{"formula": "trigonal Al2 Co1 Ru2 Ti1", "sg": "P-3m1", "xc": "r2SCAN meta-GGA", "shear modulus [GPa]": 117, "Young's modulus (Y) [GPa]": 296}
{"formula": "LiCdGaS3", "sg": "Cc", "xc": "HSE06 hybrid DFT", "calculated band gap [eV]": 3.50}
{"formula": "monoclinic Co1 Ga5 O9", "sg": "C2/m", "xc": "r2SCAN meta-GGA", "shear modulus [GPa]": 85, "Young's modulus (Y) [GPa]": 221}
{"formula": "SrLu2Se4", "sg": "Pnma", "xc": "r2SCAN meta-GGA", "ΔH_f [eV per atom]": -2.20}
{"formula": "triclinic Cd1 Hg1 In1 Li1 S4", "sg": "P-1", "xc": "HSE06+D3", "calculated band gap [eV]": 2.40}
{"formula": "monoclinic K1 S6 Sc3 Sn1", "sg": "P21/m", "xc": "r2SCAN+rVV10", "shear modulus [GPa]": 36, "Young's modulus (Y) [GPa]": 89}
{"formula": "orthorhombic Ag1 Fe1 Se2", "sg": "Pna21", "xc": "r2SCAN meta-GGA", "maximum on-site magnetic moment [Bohr magnetons]": 3.45, "magnetization [T]": 0.00, "energy by which FM order is favored over the best competing order [meV per magnetic atom]": -455}
{"formula": "LiCuZnSnS4", "sg": "I-4", "case": "(001) surface", "xc": "r2SCAN+rVV10", "surface energy [J/m²]": 0.67}
{"formula": "monoclinic Ca1 H8 Mg3 Ni2", "sg": "C2/c", "xc": "HSE06 hybrid DFT", "calculated band gap [eV]": 2.02}
{"formula": "triclinic As1 Ge15 Mo1 Si31 Sn16 (100) surface", "sg": "P1", "xc": "r2SCAN meta-GGA", "surface energy [J/m²]": 1.02}
{"formula": "triclinic Cd8 Hg3 Mo1 S12", "sg": "P1", "xc": "r2SCAN+rVV10", "maximum on-site magnetic moment [Bohr magnetons]": 2.26, "magnetization [T]": 0.00, "spin polarization ratio at the Fermi energy (absolute value) [%]": 0.00, "energy by which FM order is favored over the best competing order [meV per magnetic atom]": -5}
{"formula": "monoclinic ordered PbZr0.8Ti0.2O3", "sg": "Cm", "xc": "HSE06 hybrid DFT", "calculated energy gap including spin-orbit interaction [eV]": 3.79, "calculated density [g/cm3]": 7.84, "energy relative to the most stable decomposition products [meV atom⁻¹]": 41}